formula & system & functional & remark & result \\
\hline
α-cristobalite SiO2(101) with 4.9 F per nm² & ligand transfer F* + Zn(CH3)2 → CH3* + ZnF(CH3), which hands CH3 to a top Si atom (originally bonded to 3 O and 1 F), 1.63 nm² cell & rev-vdW-DF2//r²SCAN+rVV10 & not checked against measurements & adsorption energy before reaction (negative if bound) -0.26 eV; reaction energy (from the separated reactants to the separated products) 0.15 eV; reaction energy (from the separated reactants to the adsorbed products, before desorption) -0.21 eV; desorption energy of the gaseous product 0.36 eV \\
H-terminated Si(111) (one H per surface Si atom) & etch step (*Si)3SiBr + HF(g) → (*Si)2SiBrF + *SiH (HF breaking the Si-Si back bond), 1.15 nm² surface cell & r²SCAN+rVV10 & not checked against measurements & adsorption energy before reaction (negative if bound) -0.23 eV \\
otherwise H-saturated 4H-SiC(0001) & reaction SiCl2(g) + CH3* → CH2(SiHCl2)* (insertion in a surface bond) at a surface Si atom, next to an H-covered Si atom, in-plane cell area 0.98 nm² & rev-vdW-DF2//r²SCAN+rVV10 & not checked against measurements & adsorption energy before reaction (negative if bound) -0.35 eV; reaction energy (from the separated reactants to the product) -1.31 eV \\
amorphous Si3N4 with 4.3 NH2 and 4.3 NH per nm² & reaction N-H* + HfCl4 → N-HfCl3* + HCl (first ligand exchange), 1.16 nm² cell & HSE06-D3(BJ)//r²SCAN+rVV10 & not checked against measurements; one patch of a glass that a learned potential made & adsorption energy before reaction (negative if bound) -2.35 eV \\
bare Ge(100), with buckled dimers (p(2×2)) & etch step CH2F2(g) → CH2F (on 1 Ge) + F (on 1 Ge) (CH2F2 breaking its C-F bond), 1.28 nm² cell & HSE06-D3(BJ)//r²SCAN+rVV10 & not checked against measurements & adsorption energy before reaction (negative if bound) -0.28 eV; reaction energy (from the separated reactants to the product) -1.50 eV \\
clean In0.5Ga0.5P(110) & reaction AsH3(g) → AsH2* + H* (dissociative adsorption; AsH2 goes to the Ga atom and H to the P atom) at two bonded surface atoms (bare Ga and bare P), 1.36 nm² cell & RPBE//r²SCAN+rVV10 & not checked against measurements; one random arrangement of the alloy & adsorption energy before reaction (negative if bound) -0.05 eV; reaction energy (from the separated reactants to the product) -0.36 eV \\
clean Si(001)-(2×1) with one As atom in the nearest equivalent top-layer site not bonded to the reaction site & reaction PH3(g) → PH2* + H* (dissociative adsorption) at the two atoms of one dimer (bare Si and bare Si), 2.36 nm² surface cell & r²SCAN+rVV10 & not checked against measurements; the adsorbed state is at another site & adsorption energy before reaction (negative if bound) -1.32 eV \\
pristine amorphous HfO$_2$ surface & etch step *Hf + *OH + HBr(g) → *Hf-Br + H2O(g) (HBr turning OH into H2O; once the site has reacted with 1 HBr), 1.19 nm² surface cell & r²SCAN+rVV10 & not checked against measurements; one patch of a glass that a learned potential made & adsorption energy before reaction (negative if bound) -0.71 eV; reaction energy (from the separated reactants to the separated products) 0.88 eV; reaction energy (from the separated reactants to the separated products, at the best site found) 0.38 eV; reaction energy (from the separated reactants to the adsorbed products, before desorption) 0.01 eV \\